DFT results

According to DFT-r2SCAN, Nb₂CP MAX phase has a ΔHf of -0.92 eV/atom.
In experiments on Mo3Si (Pm-3n), the formation enthalpy is -125.2 kJ/mol (single crystal, 298 K). According to DFT (LDA), A15 Mo₃Si has a ΔHf of -0.37 eV/atom.
At the PW91 level, ordered Mg₀.₅Zn₀.₅Se (space group R3̄m, #166) shows a ΔHf of -0.83 eV/atom.
At the vdW-DF2 level, NbRuRhAl (space group P4mm) (remark: doubtful: it includes the strain energy of another functional's geometry) shows a ΔHf of -0.55 eV/atom.
According to DFT (LDA), defect chalcopyrite CdAl₂Se₄ has a ΔHf of -0.78 eV/atom.
According to DFT-PBEsol, L12 NbRh₃ has a ΔHf of -0.55 eV/atom.
At the SCAN level, ScC₂ (space group P6/mmm, #191) shows a ΔHf of 0.40 eV/atom.
According to DFT-r2SCAN, ZrNbN (space group P3m1, #156) has a ΔHf of -1.16 eV/atom.
At the SevenNet-l3i5 (machine-learned potential) level, SbAuPdSn (space group P3m1, #156) shows a ΔHf of -0.31 eV/atom.
According to PET-MAD-S 1.6 (machine-learned potential), Pd₂AuCuSn (space group P3m1, #156) has a ΔHf of -0.11 eV/atom.
According to RPBE, KTiS₂ (space group P3̄m1, #164) has a ΔHf of -1.23 eV/atom.
According to DFT-PBEsol, HfZr₂CN₂ (space group P3m1, #156) has a ΔHf of -1.63 eV/atom.